Simulation summary

r2SCAN gives the Sc_{Ta} defect in orthorhombic tritantalum pentanitride (space group Cmcm, no. 63) (4c site, 6-fold coordinated by nitrogen, average site–N distance 2.08 Å) a Bader charge on Sc for defect charge state q = +3 of 1.92 e, a Bader charge on Sc for defect charge state q = +2 of 1.90 e and a Bader charge on Sc for defect charge state q = -2 of 1.97 e.
r²SCAN-D4//ωB97X-D3(BJ) gives the gas-phase dissociative electron attachment e⁻ + Nb(SiMe3)F4 → Nb(SiMe3)F3⁻ + F (remark: not checked against measurements) a thermochemical threshold Eth(0 K) of 4.19 eV.
r²SCAN + T-matrix and Boltzmann transport predicts that the Au_{i} defect in wurtzite aluminium nitride (space group P6_3mc, no. 186) (defects of charge +1 at 1×10²⁰ cm⁻³, no scattering by free electrons or holes, mean over crystal directions) (remark: this method missed its lab check on dopants that give free carriers; the defect's scattering is probably a little low; rough, as an atom is too loosely held to be harmonic) has a LTC at room temperature with the defect modelled as massless and altering only the interatomic force constants of 126 W m⁻¹ K⁻¹.
HSE06-D3(BJ)//r²SCAN+rVV10 predicts that the ligand transfer F* + Zn(C2H5)2 → C2H5* + ZnF(C2H5), which hands C2H5 to a top Al atom (originally bonded to 2 O and 2 F) on fluorinated α-Al2O3(0001), with 10.2 F per nm² (1.37 nm² cell) (remark: r2SCAN+rVV10 missed its lab check on barriers; a more strongly bound state lies off this path; the starting site has a lower form) has an overall activation energy with desorption included, taken as the largest climb from any state to a later one of 1.13 eV.
HSE06 ΔSCF on r²SCAN+rVV10 geometries predicts that a surface Hf atom (bonded to 4 O and 2 F, and to O of the adsorbate; 1.1 Å below the adsorbate-free surface's top heavy atom) beside adsorbed atomic O on (001) facet of monoclinic-phase HfO2, fluorinated to 7.6 bridging F per nm² (at a coverage of 0.95/nm²) (remark: its lab check passed, but had no case like this; one of several forms of this termination; the surface is metastable, as it has a lower form; less sure for a transition metal in a compound) has a Hf 4f7/2 chemical shift referenced to the substrate's own Hf 4f7/2 line of 0.53 eV.
optB88-vdW//rev-vdW-DF2 predicts that atomic Co adsorbed on Al/Co-terminated CoAl(110) precovered with 6.6 Cl per nm² (in-plane cell area 0.91 nm²) (remark: the same calculation in rev-vdW-DF2 missed its lab check on clean surfaces; the program warned about an electronic state) has a shift in adsorption energy vs. the clean surface (positive if weaker) of -0.07 eV.
r2SCAN predicts that Si on In's site next to Zn on In's site in bixbyite In2O3 (space group Ia-3) (charge 0, C1 symmetry, atom: the defect's Si, with 4 O as neighbours) (remark: the structure may be metastable in r2SCAN) has an ωE (stiffest axis, all other atoms clamped) of 615 cm⁻¹, an Einstein wavenumber along the intermediate principal axis (all other atoms fixed) of 547 cm⁻¹ and a single-atom vibrational frequency in the softest direction with all other atoms frozen of 524 cm⁻¹.
transition-state theory on r²SCAN+rVV10 predicts that the reaction Sb (adatom) + As (top layer) → Sb (top layer) + As (adatom) (an adatom's exchange into the top layer) on clean InAs(110) (1.57 nm² cell) (remark: not checked against measurements) has a log₁₀ of the first-order rate constant for barrier crossing at 400 °C, in s⁻¹ of 6.7, a log₁₀ of the first-order rate constant for barrier crossing at 550 °C, in s⁻¹ of 7.8 and a log₁₀ of the first-order rate constant for barrier crossing at 700 °C, in s⁻¹ of 8.5.
r2SCAN gives an O atom (bonded to 2 Ga and 1 Zn; 2.99 Å from the defect) at an O vacancy (charge +2; the missing O was bonded to 2 Ga and 1 Zn; nearest metals Zn at 2.3 Å, Ga at 2.9 Å, Ga at 2.9 Å, Zn at 3.0 Å and Zn at 3.2 Å) in amorphous Ga-Zn oxide (Ga:Zn = 1:5) (remark: such values missed their lab check; a learned potential made the glass; includes a lasting rearrangement of the glass) a NQCC C_Q for ¹⁷O of 4.96 MHz and an electric-field-gradient (EFG) asymmetry η of 0.62.
PBEsol ΔSCF on r²SCAN+rVV10 geometries gives a C atom (in C2H5Zn; bonded to 2 H, C and Zn, and to Si of the surface) of reacted ZnEt2 (split into C2H5Zn (on C and Si) and C2H5 (on Si)) on clean 4H-SiC(11-20) surface (at a coverage of 0.93/nm²) (remark: its lab check passed, but had no case like this; other products may be lower) an EB(C 1s) (adsorbate-free surface E_vac = 0, calibrated to one experimental line) of 290.05 eV and a C 1s chemical shift referenced to the substrate's own C 1s line of 1.94 eV.
r²SCAN+rVV10 predicts that a gain peak (mostly the O-H stretch of hydrogen-bonded OH bonded to Si) in the infrared difference spectrum (after less before, reacting groups only, field normal to the surface, 20 cm-1 line width) of the step O-H* + HfCl4 → O-HfCl3* + HCl on α-cristobalite SiO2(101) with a single-silanol density of 4.9 nm⁻² (in-plane cell area of 1.6 nm²) (remark: such values missed their lab check in r2SCAN+rVV10; the product may have lower forms) has a harmonic vibrational frequency of 3634 cm⁻¹.
r2SCAN gives the silicon vacancy at the palladium-terminated (11-20) face of Pd2Si in the Fe2P structure (non-reconstructed surface, lowest-γ termination) (remark: this method missed its lab check on pure metals' adatoms; its lowest form is Pd vacancy plus Pd on Si's site; a lower path may exist; this ideal face wouldn't be stable in equilibrium; the crystal distorts easily, so it may depend on the cell) a migration barrier along [001] of 0.71 eV, a Q∥ (E_f + Em) for diffusion parallel to [001], stoichiometric crystal at 300 °C of 1.59 eV, an energy barrier for migration parallel to [001] from the lowest metastable minimum on the path of 0.51 eV, an energy of the saddle point for diffusion in the [001] direction with respect to the unreconstructed defect of 0.45 eV, a migration energy barrier transverse to [001] of 1.25 eV and a ΔEf + ΔEm for diffusive transport perpendicular to [001], stoichiometric crystal at 300 °C of 2.13 eV.
r²SCAN+rVV10 predicts that the band of the skeletal bend at C bonded to three C and Ru (the 3rd highest in wavenumber of 3 such; 2 modes per cell) at the reacting site after the step Ru(dmbd)(CO)3 → Ru(dmbd)(CO)2* + CO* (dmbd = 2,3-dimethylbutadiene) on bare Mo(110) surface (in-plane cell area of 1.1 nm²) (remark: not checked against measurements; the product may have lower forms) has an IR intensity per cell with the field normal to the surface of 1.3 km/mol.
a mean-field microkinetic model on RPBE//rev-vdW-DF2 (worse than guessing on published processes) gives thermal ALD of MoSi2 on Mo/Si-terminated tetragonal MoSi2(110) from Mo((CH3)3CN)2(N(CH3)2)2, then SiH4, then H2 (doses: 10 Pa for 2 s then 100 Pa for 10 s then 100 Pa for 10 s, with 5 s purges) (remark: this model missed its lab check; growth from the precursor alone may be false; the model has no sink for the precursor's carbon, so any that stays limits growth; saturation is unsure, as dense layers rebuild the surface; no growth of MoSi2; that may be false, as this functional puts deposition too far uphill) a net areal density of Mo atoms added per cycle at 400 °C of 0.00 atoms/nm² and a net areal density of Si atoms added per cycle at 400 °C of 0.00 atoms/nm².
r²SCAN+rVV10 gives the band of the rock of NH2 bonded to Si (3 modes per cell) at the reacting site after the step N-H* + SiMe3(NMe2) → N-SiMe2(NMe2)* + CH4 on β-Si3N4(0001) with surface densities of 6.0 nm⁻² for NH2 and 6.0 nm⁻² for NH (in-plane cell area of 1.5 nm²) (remark: such values missed their lab check in r2SCAN+rVV10; the product may have lower forms) an intensity-weighted centroid of the harmonic frequencies of 895 cm⁻¹ and a harmonic vibrational frequency upon H-to-D isotopic substitution of 720 cm⁻¹.
B2GP-PLYP-D3(BJ)//ωB97X-D3(BJ) gives the gas-phase dissociative ionization e⁻ + W(CO)5(PMe3) → W(CO)4(PMe3) + CO⁺ + 2 e⁻ (remark: not checked against measurements) a thermochemical threshold Eth(0 K) of 16.13 eV.
RPBE//rev-vdW-DF2 gives Rh(acac)(cod) adsorbed on Rh(111) precovered with 11.4 Al per nm² (1.57 nm² cell, acac: acetylacetonate, cod: 1,5-cyclooctadiene) (remark: the same calculation in rev-vdW-DF2 missed its lab check on clean surfaces; a bond is so stretched that an adsorbate may be little more than its pieces; the layer has a lower arrangement that the search missed; the search may have missed a lower arrangement of the layer; it binds differently on the clean surface) a shift in adsorption energy vs. the clean surface (positive if weaker) of -2.32 eV.
r²SCAN on HSE06 geometries gives the Cl_{O}–N_{O} center in monoclinic zirconium oxide (charge +3, spin 1/2, on the O site with 3 Zr at a mean 2.09 Å and the O site with 3 Zr at a mean 2.09 Å, about C1 symmetry, nucleus: O with 3 Zr at 2.09 to 2.19 Å, 2.68 Å from the atom with the most spin) a nuclear quadrupole coupling constant of ¹⁷O of 0.60 MHz and an integrated spin magnetization in the atom's Voronoi volume of 0.025 electrons.
TASK on r²SCAN+rVV10 geometries predicts that rhenium-doped 2H-MoS2 (P63/mmc) at a doping level of 5.8×10²⁰ atoms/cm³ (3.12% Mo-site substitution) (non-SOC calculation, bulk layered phase, ordered array of charge-neutral dopants, undoped lattice constants from r2SCAN+rVV10) (remark: not checked against measurements) has an rms electron–impurity matrix element times supercell volume at momentum transfer 1.14 Å⁻¹, 0.01 eV from the band edge of 91 eV Å³.
RPBE + defect scattering theory predicts that the N_{i}–V_{Al} center in orthorhombic Al6Re (space group Cmcm, no. 63) (vacancy on the 8f Al site, in a hole beside the vacant site) (remark: not checked against measurements; only the initial slope, as a whole at.% may add far less; only metastable, as the same atoms are lower as a pair) has a direction-averaged residual resistivity per atomic percent in the dilute limit of 93.6 μΩ cm per at.%.
r2SCAN gives an O atom (bonded to 4 In; 3.54 Å from the defect) at interstitial H (charge -1; as a hydroxyl; nearest metals In at 2.5 Å, In at 2.6 Å, In at 2.6 Å, Ga at 2.7 Å and Zn at 3.0 Å) in amorphous phase of In-Ga-Zn-O with 5:1:3 cation stoichiometry (remark: not checked against measurements; a learned potential made the glass; it may ionize in a larger cell; metals trap two of the electrons, and in HSE06 such forms are almost never as stable as charge +1; without the cell's charged background, about 0.2 eV higher per unit of positive charge; with the core hole its sign may differ) an initial-state contribution to the O 1s binding energy shift from the average over O atoms in the defect-free film of 0.06 eV and an initial-state ΔBE(O 1s) vs. the same atom without the defect of -0.14 eV.
HSE06 on r²SCAN geometries predicts that an O atom (bonded to 3 Ga; 2.86 Å from the defect) at an O vacancy holding one H (charge -1; as H on metal; the missing O was bonded to 3 Ga; nearest metals Ga at 1.9 Å, Ga at 2.2 Å, Ga at 2.5 Å, Ga at 2.5 Å and Ga at 2.9 Å) in amorphous In-Ga oxide (In:Ga = 1:2) (remark: such values missed their lab check; a learned potential made the glass; metals trap two of the electrons, and in HSE06 such forms are almost never as stable as charge +1; includes a lasting rearrangement of the glass) has a NQCC C_Q for ¹⁷O of 6.66 MHz.
r²SCAN + Landauer transport gives Co substituting for Ni at the Σ7 (321)[-111] symmetric tilt grain boundary in CsCl-type NiAl (1.09 solute atoms per nm²) (remark: this method missed its lab check on pure metals' clean boundaries; what a magnetic solute adds depends strongly on the functional; the functionals differ on the solute's moment; may not be converged) a spin-up specific resistance of 1.48 fΩ m² and a spin-down areal resistance of 1.83 fΩ m².
rev-vdW-DF2 gives the band of the scissor of CH2 bonded to two C (one mode per cell) at the reacting site after the step Si-H* + Ru(EtCp)(dmpd) → Si-Ru(EtCp)* + Hdmpd (dmpd = 2,4-dimethylpentadienyl) on H-passivated Si(100)-2×1 surface made up of H–Si–Si–H dimers (in-plane cell area of 1.2 nm²) (remark: not checked against measurements; the product may have lower forms) an IR intensity per cell with the field normal to the surface of 2.0 km/mol.